Computed values

Calculations on the band of the O-H stretch of weakly hydrogen-bonded OH bonded to Hf and Si (one mode per cell) at the reacting site after the step O-HfCl3* + iPrOH → O-HfCl2(OiPr)* + HCl (earlier: HfCl4 binds at O-H and loses Cl as HCl) on α-cristobalite SiO2(101) with 4.9 single silanols per nm² (1.6 nm² cell) with rev-vdW-DF2 (remark: the product may have lower forms) yield an average length of the stretching bonds of 0.987 Å.